Computed values

Formula, Space group, Method, Result
orthorhombic Mg₁₁Zn₂₄SnO₃₆, "Fmm2, #42", r2SCANh, theoretical energy gap including spin-orbit interaction 1.44 eV; mass per unit volume 4.91 g/cm3; E_compound − E_competing phases 72 meV/atom
triclinic YGa₃Al₈P₁₂, "P1, #1", B3LYP, theoretical energy gap including spin-orbit interaction 2.95 eV; mass per unit volume 2.80 g/cm3; E_compound − E_competing phases 80 meV/atom
rhombohedral Bi₈Cd₁₆TaSb₇O₄₈, "R3, #146", r2SCANh, theoretical energy gap including spin-orbit interaction 3.03 eV; mass per unit volume 7.99 g/cm3; E_compound − E_competing phases 35 meV/atom
monoclinic Cu₁₆Al₁₅SbSe₁₆S₁₆, "C2, #5", HSEsol, theoretical energy gap including spin-orbit interaction 1.78 eV; mass per unit volume 4.33 g/cm3; E_compound − E_competing phases 32 meV/atom
triclinic Ag₁₆Si₇CS₂₄, "P1, #1", r2SCANh, theoretical energy gap including spin-orbit interaction 2.41 eV; mass per unit volume 4.42 g/cm3; E_compound − E_competing phases 41 meV/atom
tetragonal Al₃₂Si₁₆Te₁₅Se, "P-4, #81", HSEsol, theoretical energy gap including spin-orbit interaction 1.37 eV; mass per unit volume 3.34 g/cm3; E_compound − E_competing phases 45 meV/atom
cubic Sr₂₄Sn₃GeO₃₂, "Pm-3m, #221", r2SCANh, theoretical energy gap including spin-orbit interaction 3.39 eV; mass per unit volume 4.93 g/cm3; E_compound − E_competing phases 59 meV/atom
monoclinic Cu₁₆HgZn₇Si₈S₃₂, "Cm, #8", r2SCANh, theoretical energy gap including spin-orbit interaction 2.29 eV; mass per unit volume 4.19 g/cm3; E_compound − E_competing phases 4 meV/atom
monoclinic La₁₂Y₁₁InO₂₄(O₂)₁₂, "Cm, #8", hybrid DFT (HSE06), theoretical energy gap including spin-orbit interaction 5.02 eV
NaAg3Ta12O32, P222, hybrid DFT (HSE06), theoretical energy gap including spin-orbit interaction 3.75 eV; mass per unit volume 9.49 g/cm3; E_compound − E_competing phases 20 meV/atom
monoclinic Ga₂₄Ge₅SiO₄₈, "P2/m, #10", r2SCANh, theoretical energy gap including spin-orbit interaction 4.11 eV; mass per unit volume 5.65 g/cm3; E_compound − E_competing phases 12 meV/atom
triclinic Ag₁₆Ga₈Al₈TeSe₃₁, "P1, #1", HSEsol, theoretical energy gap including spin-orbit interaction 1.69 eV; mass per unit volume 5.44 g/cm3; E_compound − E_competing phases 4 meV/atom
tetragonal Ba₃SrZr₄O₁₂, "I4/mmm, #139", hybrid DFT (HSE06), theoretical energy gap including spin-orbit interaction 4.71 eV
monoclinic LuAg₄Ir₃(SO₄)₈, "C2/m, #12", hybrid DFT (HSE06), theoretical energy gap including spin-orbit interaction 3.55 eV; mass per unit volume 4.95 g/cm3; E_compound − E_competing phases 11 meV/atom
monoclinic YIn₃₁Se₃₂S₁₆, "Cm, #8", HSEsol, theoretical energy gap including spin-orbit interaction 2.26 eV; mass per unit volume 4.19 g/cm3; E_compound − E_competing phases 72 meV/atom
Bi7ScV24O72, C2, hybrid DFT (HSE06), theoretical energy gap including spin-orbit interaction 3.69 eV
triclinic LaY₁₇Bi₆O₃₆, "P1, #1", r2SCANh, theoretical energy gap including spin-orbit interaction 3.37 eV; mass per unit volume 6.18 g/cm3; E_compound − E_competing phases 103 meV/atom
triclinic PbMg₁₅Zn₈Se₁₆S₈, "P1, #1", r2SCANh, theoretical energy gap including spin-orbit interaction 2.68 eV; mass per unit volume 3.74 g/cm3; E_compound − E_competing phases 50 meV/atom
triclinic Ag₁₆HfSi₇S₂₄, "P1, #1", r2SCANh, theoretical energy gap including spin-orbit interaction 2.40 eV; mass per unit volume 4.55 g/cm3; E_compound − E_competing phases 28 meV/atom
monoclinic BiGa₇Nb₈O₃₂, "Cm, #8", r2SCANh, theoretical energy gap including spin-orbit interaction 3.62 eV; mass per unit volume 5.28 g/cm3; E_compound − E_competing phases 41 meV/atom
monoclinic KTl₇S₈O₂₄F₈, "Cm, #8", hybrid DFT (HSE06), theoretical energy gap including spin-orbit interaction 5.97 eV; mass per unit volume 4.50 g/cm3; E_compound − E_competing phases 1 meV/atom
monoclinic Cu₁₀Hg₃Cd₂Sn₅S₂₀, "C2, #5", hybrid DFT (HSE06), theoretical energy gap including spin-orbit interaction 0.82 eV
triclinic Zr₄WMo₇O₃₂, "P1, #1", r2SCANh, theoretical energy gap including spin-orbit interaction 4.23 eV; mass per unit volume 5.04 g/cm3; E_compound − E_competing phases 4 meV/atom
monoclinic K₁₆TlBi₇Cl₄₀, "Cm, #8", HSEsol, theoretical energy gap including spin-orbit interaction 2.93 eV; mass per unit volume 3.58 g/cm3; E_compound − E_competing phases 5 meV/atom
triclinic SrCd₁₅Zn₈Se₁₆S₈, "P1, #1", HSEsol, theoretical energy gap including spin-orbit interaction 1.91 eV; mass per unit volume 5.27 g/cm3; E_compound − E_competing phases 42 meV/atom
monoclinic Gd₂₄ScGa₇O₄₈, "Cm, #8", hybrid DFT (HSE06), theoretical energy gap including spin-orbit interaction 5.28 eV
tetragonal NaCu₂₃Ta₈Se₃₂, "P-42m, #111", r2SCANh, theoretical energy gap including spin-orbit interaction 2.38 eV; mass per unit volume 6.02 g/cm3; E_compound − E_competing phases 12 meV/atom
tetragonal MgCd₁₁Zn₄Se₁₆, "I-42m, #121", hybrid DFT (HSE06), theoretical energy gap including spin-orbit interaction 1.68 eV
monoclinic BaSr₇Nb₁₆O₃₂, "Cm, #8", r2SCANh, theoretical energy gap including spin-orbit interaction 1.81 eV; mass per unit volume 6.07 g/cm3; E_compound − E_competing phases 5 meV/atom
tetragonal Mg₈Hg₈Cd₁₅ZnSe₃₂, "P-4, #81", HSEsol, theoretical energy gap including spin-orbit interaction 1.41 eV; mass per unit volume 5.75 g/cm3; E_compound − E_competing phases 13 meV/atom
triclinic Tl₈ZnSn₇P₈S₃₂, "P1, #1", HSEsol, theoretical energy gap including spin-orbit interaction 2.22 eV; mass per unit volume 4.59 g/cm3; E_compound − E_competing phases 7 meV/atom
triclinic Hg₇CdZn₈S₁₆, "P1, #1", r2SCANh, theoretical energy gap including spin-orbit interaction 1.49 eV; mass per unit volume 5.89 g/cm3; E_compound − E_competing phases 48 meV/atom